formula; case; theory; shortest carbon–cobalt distance, from the molecule to the surface [Å]; z(Co, precursor) − z(top heavy atom, undisturbed layer) [Å]; net QTAIM (Bader) charge of the adsorbed species [e]
clean cobalt (0001) surface; "bis(cyclopentadienyl)cobalt adsorbed on a full inhibitor layer of acetylacetone (enol) (bound by Hacac → C5H7O2* + ½ H2; 2.7 per nm²), less one molecule per cell,, 1.47 nm² cell"; r2SCAN+rVV10; 2.31; 1.1; -0.03